Simulation summary

| Crystal | Space group | System | Functional | Remark | Result |
|---|---|---|---|---|---|
| tetragonal U₂SbN₂(1 0 0) surface | I4/mmm | 7.6 Å thin film | PBEsol | - | density of states within about 0.2 eV of the Fermi level 1.530 states/eV per atom; spin polarisation near the Fermi level 65.52 %; largest spin moment on one atom 0.908 μB |
| monoclinic PdNb₂S₃Se₃ | Cm | nanosheet, number of layers: 1 | LDA | - | density of states within about 0.2 eV of the Fermi level 0.190 states/eV per atom |
| rhombohedral Nb₂VWC₃ | R3m | - | HSE06 | - | density of states within about 0.2 eV of the Fermi level 0.229 states/eV per atom |
| orthorhombic Pt₃Cu₂In(0 1 0) surface | Cmmm | 12.1 Å thin film | r²SCAN+SOC | - | density of states within about 0.2 eV of the Fermi level 0.387 states/eV per atom |
| La6In2N | - | (111) film, about 12 Å thick (on the ordered crystal's own axes), with Fe for the outermost In | vdW-DF | - | density of states within about 0.2 eV of the Fermi level 1.625 states/eV per atom; spin polarisation near the Fermi level -20.24 %; largest spin moment on one atom 2.704 μB |
| Ru3PtGeSi3 | P4mm | (110) surface, 8.5 Å film | r²SCAN+SOC | doubtful | density of states within about 0.2 eV of the Fermi level 0.360 states/eV per atom |
| trigonal Mo₂Al | P3̄m1 | - | HSE06 | - | density of states within about 0.2 eV of the Fermi level 0.379 states/eV per atom; mean Fermi velocity 7.307 10⁵ m/s |
| tetragonal PtAg₅(1 1 0) surface | P4/mmm | 8.0 Å thin film | r²SCAN+SOC | - | density of states within about 0.2 eV of the Fermi level 0.390 states/eV per atom |